r²SCAN ΔSCF on r²SCAN+rVV10 geometries predicts that a surface Co atom (bonded to 9 Co, and to Cl of the adsorbate; level with the adsorbate-free surface's top heavy atom; one of 6 alike) beside reacted GaCl3 (split into ClGa (on Co) and 2 × Cl (on Co)) on bare Co(0001) (coverage 1.19 per nm²) (remark: its lab check passed, but had no case like this; other products may be lower; about the mean of a spin-split line) has a core-level Co 2p3/2 binding-energy shift (relative to the substrate's own line) of -0.15 eV, an initial-state part of the Co 2p3/2 shift (relative to the substrate's own line) of -0.14 eV and a final-state (screening) part of the Co 2p3/2 shift (relative to the substrate's own line) of -0.01 eV.